DFT results

Crystal	Symmetry	Theory	Valence-band spin splitting Δ_v [meV]	Linear-in-k valence-band spin-splitting parameter [eV Å]	Conduction-band spin splitting Δ_c [meV]	Conduction-band spin-splitting coefficient α [eV Å]
Bi2MgCaCs2	P-4m2, no. 115	r²SCAN+SOC	0.00	0.07	0.00	0.27
Mg2NaRb2H7	I4/mmm, no. 139	r²SCAN+SOC	0.00	0.00	0.00	0.00